First-principles data

According to DFT-r2SCAN, a neutral vacancy on the Al sublattice in Al₂B₅N₇ (Cm, No. 8) (70-atom host supercell) has a net spin moment of the cell of 3 μB and a largest spin moment on one atom of 0.494 μB.

According to DFT-r2SCAN, a neutral vacancy on the Zn sublattice in ZnSi₃O₇ (Cc, No. 9) (44-atom host supercell) has a net spin moment of the cell of 2 μB and a largest spin moment on one atom of 0.693 μB.

According to DFT-r2SCAN, neutral H in an interstitial position in gadolinium pyrosilicate (C2/m, No. 12) (33-atom host supercell) (remark: doubtful) has a net spin moment of the cell of 41.49 μB and a largest spin moment on one atom of 6.866 μB.

According to DFT-PBEsol, a C-on-N substitution (site 3 of 8) in ordered YSc₂.₅In₀.₅N₄ (R3m, No. 160) (1 of 24 replaced) (remark: doubtful: the moment doesn't fit the electron count, so bands are partly filled on this k-mesh) has a net spin moment of the cell of 0.625 μB and a largest spin moment on one atom of 0.304 μB.

According to vdW-DF, an Au-on-Mg substitution in NaMgIrH₆ (F4̄3m, No. 216) (1 of 4 replaced) has a net spin moment of the cell of 1 μB and a largest spin moment on one atom of 0.281 μB.

According to DFT-PBEsol, a neutral vacancy on the As sublattice (site 4 of 7) in ordered Ga₀.₆₂₅Al₀.₃₇₅As₀.₈₇₅Sb₀.₁₂₅ (Pm, No. 6) (32-atom host supercell) (remark: doubtful) has a net spin moment of the cell of 0.169 μB and a largest spin moment on one atom of 0.016 μB.

At the PBEsol+SOC level, a Hf-on-Ga substitution in chalcopyrite copper gallium diselenide (I4̄2d, No. 122) (25% Hf substitution) (remark: doubtful) shows a net spin moment of the cell of 0.107 μB and a largest spin moment on one atom of 0.036 μB.

At the vdW-DF2 level, a neutral Ba vacancy (14-fold site) in Ba2Ca2PBiO (I4mm) (35-atom cell) (remark: doubtful: the moment doesn't fit the electron count, so bands are partly filled on this k-mesh) shows a net spin moment of the cell of 0.792 μB and a largest spin moment on one atom of 0.123 μB.

According to OFR2, As substituting for S (next to 1 Th) in Cs2BaThS4 (P2/m) (6.25% As) has a net spin moment of the cell of 1.006 μB and a largest spin moment on one atom of 0.328 μB.

At the DFT-PBEsol level, a neutral Se-on-Pb antisite (site 4 of 6) in Pb6SnSe4Te3 (Cm) (42-atom cell) (remark: doubtful: the moment doesn't fit the electron count, so bands are partly filled on this k-mesh) shows a net spin moment of the cell of 0.884 μB and a largest spin moment on one atom of 0.246 μB.

At the OFR2 level, Cd substituting for Ag in Ag2HgO4 (I41/a) (1 in 8) shows a net spin moment of the cell of 0.999 μB and a largest spin moment on one atom of 0.169 μB.

At the DFT-PBEsol level, neutral F in an interstitial position in LaNiO₆At (P312, No. 149) (27-atom host supercell) shows a net spin moment of the cell of 0.929 μB and a largest spin moment on one atom of 0.108 μB.

At the DFT-r2SCAN level, a neutral vacancy on the Sn sublattice in BaSn₂O₃ (Pnna, No. 52) (24-atom host supercell) (remark: doubtful) shows a net spin moment of the cell of 0.333 μB and a largest spin moment on one atom of 0.078 μB.

At the DFT-PBEsol level, a neutral vacancy on the Sc sublattice in rhombohedral scandium fluoride (R3̄c, No. 167) (32-atom host supercell) shows a net spin moment of the cell of 3 μB and a largest spin moment on one atom of 0.878 μB.

At the DFT-HSE06 level, Ti substituting for Nb (site 2 of 2) in NbSe2 (P63/mmc) (8.33% Ti) shows a net spin moment of the cell of 5.345 μB and a largest spin moment on one atom of 0.645 μB.

According to optB86b-vdW, Re substituting for Ge (site 2 of 2) in 4H-Ge (P63/mmc) (1 in 32) (remark: doubtful: the moment doesn't fit the electron count, so bands are partly filled on this k-mesh) has a net spin moment of the cell of 0.666 μB and a largest spin moment on one atom of 0.425 μB.

At the r²SCAN+rVV10 level, a Li-on-Mg substitution (site 1 of 2) in Mg₂CoWO₆ (R3, No. 146) (1 of 8 replaced) shows a net spin moment of the cell of 13 μB.

At the DFT (LDA) level, neutral antisite Na on the Al sublattice in Cs₂NaAlF₆ (Fm3̄m, No. 225) (40-atom host supercell) shows a net spin moment of the cell of 2 μB and a largest spin moment on one atom of 0.203 μB.

At the DFT (LDA) level, neutral antisite Te on the Cd sublattice (next to 4 Se) in ordered Cd₀.₅Hg₀.₅Se₀.₅Te₀.₅ (P3m1, No. 156) (32-atom host supercell) shows a net spin moment of the cell of 0.098 μB and a largest spin moment on one atom of 0.051 μB.

At the r²SCAN+rVV10 level, a neutral vacancy on the Ti sublattice in TiMnO₄ (Cccm, No. 66) (36-atom host supercell) shows a net spin moment of the cell of 14 μB and a largest spin moment on one atom of 2.594 μB.

At the r²SCAN+D3(BJ) level, a N-on-O substitution (site 2 of 3) in La₂WO₆ (P2₁/c, No. 14) (1 of 24 replaced) shows a net spin moment of the cell of 1 μB and a largest spin moment on one atom of 0.701 μB.

According to DFT-PBEsol, a Ga-on-C substitution in copper(I) tetracyanoborate (P4̄3m, No. 215) (1 of 16 replaced) has a net spin moment of the cell of 0.999 μB and a largest spin moment on one atom of 0.373 μB.

According to DFT-r2SCAN, Rh substituting for Ti in ramsdellite TiO2 (Pnma) (1 in 8) has a net spin moment of the cell of 1 μB and a largest spin moment on one atom of 0.556 μB.

According to DFT (LDA), a Mo-on-Bi substitution in Ca₂AlBiO₆ (P2₁/c, No. 14) (1 of 4 replaced) has a net spin moment of the cell of 1 μB and a largest spin moment on one atom of 0.243 μB.